DFT results

## polar Pca2_1 Hf$_{0.5}$Zr$_{0.5}$O$_{2}$(001) slab between the Ti faces of two TiN(111) electrodes shorted together, 8 cation planes thick, ordered alloy, rock-salt TiN strained to fit the film, abrupt single-domain model, polarization counted from cubic fluorite, with Hf in place of all the outermost cations at its top interface, at the bottom electrode
TASK on r²SCAN+rVV10 geometries results
remark: the same calculation in r2SCAN+rVV10 missed its lab check; includes any change in the interface's bonding
change in electron barrier height on polarisation reversal (pointing away from the electrode minus towards it): 0.66 eV

## a shorted capacitor of polar (Pca21) Hf0.5Zr0.5O2 (001) between Mo(110) electrodes, 8 cation planes thick, ordered alloy, bcc Mo strained to fit the film, abrupt single-domain model, polarization counted from cubic fluorite, with 1/2 H added for each outermost cation at its top interface, at the top electrode
r²SCAN+rVV10 results
remark: this method missed its lab check; includes any change in the interface's bonding
change in electron barrier height on polarisation reversal (pointing away from the electrode minus towards it): -0.43 eV
effective screening length of the electrodes: -0.034 Å

## W/o-Hf$_{0.5}$Zr$_{0.5}$O$_{2}$/W stack in short circuit ((001)-oriented Pca2_1 film, (110)-oriented metal), t$_{FE}$ = 10 cation layers, cation-ordered, W (bcc) strained to the FE, abrupt interfaces, single domain, P referenced to Fm-3m fluorite
r²SCAN+rVV10 results
remark: this method missed its lab check; includes any change in the interface's bonding
change in electron barrier height on polarisation reversal (pointing away from the electrode minus towards it): -0.49 eV
effective screening length of the electrodes: -0.037 Å

## polar orthorhombic Hf$_{0.5}$Zr$_{0.5}$O$_{2}$(001) thin film (space group Pca2_1) with rhodium (001) top and bottom electrodes shorted together, 8-cation-layer film, cation-ordered, fcc Rh electrodes strained to the film's lattice, monodomain, sharp interfaces, polarization referenced to the cubic fluorite phase
LDA on r²SCAN+rVV10 geometries results
remark: the same calculation in r2SCAN+rVV10 missed its lab check; the electrode is strained by up to 6.2%; an electrode reconstructed; includes any change in the interface's bonding
change in electron barrier height on polarisation reversal (pointing away from the electrode minus towards it): -0.65 eV

## a shorted capacitor of polar (Pca21) Hf0.5Zr0.5O2 (001) between Si-ended CoSi2(001) electrodes, 8 cation planes thick, ordered alloy, fluorite-type CoSi2 strained to fit the film, abrupt single-domain model, polarization counted from cubic fluorite
PBEsol with a finer k-mesh on r²SCAN+rVV10 geometries results
remark: the same calculation in r2SCAN+rVV10 missed its lab check; the electrode is strained by up to 5.1%; includes any change in the interface's bonding
change in electron barrier height on polarisation reversal (pointing away from the electrode minus towards it): 0.01 eV

## a shorted capacitor of wurtzite Al0.67Sc0.33N (0001) between Mo(110) electrodes, 8 cation planes thick, ordered alloy with zigzag chains of the rarer cation, bcc Mo strained to fit the film, abrupt single-domain model, with Sc in place of all the outermost cations at its top interface, at the bottom electrode
LDA on r²SCAN+rVV10 geometries results
remark: the same calculation in r2SCAN+rVV10 missed its lab check; carriers spilled into the film in r2SCAN+rVV10, so barriers and fields reflect a pinned band edge, not the interface; includes any change in the interface's bonding
change in electron barrier height on polarisation reversal (pointing away from the electrode minus towards it): -0.55 eV

## polar Pca2_1 Hf$_{0.5}$Zr$_{0.5}$O$_{2}$(001) slab between the Nb faces of two NbN(111) electrodes shorted together, 8-cation-layer ordered-alloy film, NaCl-type NbN coherently strained to it, single domain, atomically abrupt interfaces, cubic fluorite as the polarization reference
PBEsol on r²SCAN+rVV10 geometries results
remark: the same calculation in r2SCAN+rVV10 missed its lab check; an electrode reconstructed; a band edge may be pinned at the Fermi level; electrons in the film probably pin an interface's barrier; includes any change in the interface's bonding
change in electron barrier height on polarisation reversal (pointing away from the electrode minus towards it): 0.43 eV

## short-circuited metal-insulator-metal stack (metal: Pt(111), insulator: wurtzite Al$_{0.67}$Sc$_{0.33}$N(0001)), 8 cation planes thick, ordered alloy with zigzag chains of the rarer cation, fcc Pt strained to fit the film, abrupt single-domain model, with Ru in place of the metal of the electrode's first plane at its top interface, at the top electrode
PBEsol on r²SCAN+rVV10 geometries results
remark: the same calculation in r2SCAN+rVV10 missed its lab check; an electrode reconstructed; includes any change in the interface's bonding
change in electron barrier height on polarisation reversal (pointing away from the electrode minus towards it): -0.21 eV